When interstitial-type O defect near the boundary of non-crystalline Al$_2$O$_3$ on non-crystalline In$_3$GaZn$_2$O$_8$ (a-In$_3$GaZn$_2$O$_8$, 2.4 Å from interface 1, neighbours 2 Ga + 1 O at q = +2, 2 Ga + 1 Zn at q = -2) is calculated with r2SCAN (remark: one site in one model; the glass itself may hold the carrier; the defect moves or rebonds away from this site; not converged with the cell's size; its depth differs with its charge; the same calculation in HSE06 missed its lab check), the (0/-2) charge transition level above the VBM of amorphous In$_3$GaZn$_2$O$_8$ is 0.55 eV.